Computed values

Formula  Case  Functional  Remark  Result
freestanding (100)-oriented Hf0.5Zr0.5O2 thin film 7 cation layers thick, cut from the ferroelectric orthorhombic Pca2_1 phase  bare faces, alternately stacked Hf and Zr planes, polar direction parallel to c  HSE06 on r2SCAN+rVV10 geometries  not checked against measurements; the k-mesh can miss a band edge  bulk-referenced electron affinity (positive polarization face) 2.90 eV; bulk-referenced electron affinity (negative polarization face) 3.15 eV
vacuum-separated HfO2 (100) slab containing 8 cation planes and constructed from the tetragonal structure (space group P42/nmc)  indexed with a = 3.6 Å, b = 3.6 Å, c = 5.2 Å, coverage of 2 H2O per 37 Å² on each surface  one-shot HSE06 on r2SCAN+rVV10 orbitals and geometries  not checked against measurements; sensitive to the arrangement of H; the k-mesh can miss a band edge  bulk-referenced electron affinity (average of the two surfaces) -0.15 eV
a free-standing (101) film of 5 cation layers cut from tetragonal (P42/nmc) ZrO2  indexed on a 3.6 × 3.6 × 5.2 Å cell, with 2 H2O taken up on each face per 45 Å² cell  one-shot HSE06 on r2SCAN+rVV10 orbitals and geometries  not checked against measurements; sensitive to the arrangement of H; the k-mesh can miss a band edge  bulk-referenced electron affinity (average of the two surfaces) 1.90 eV
(001)-cut slab of alpha-PbO2-type TiO2 (Pbcn) with 4 cationic layers and vacuum on both sides  hkl relative to a 4.5 Å × 5.5 Å × 4.9 Å cell, unpassivated  HSE06 on r2SCAN+rVV10 geometries  not checked against measurements; the k-mesh can miss a band edge  bulk-referenced electron affinity (average of the two surfaces) 3.97 eV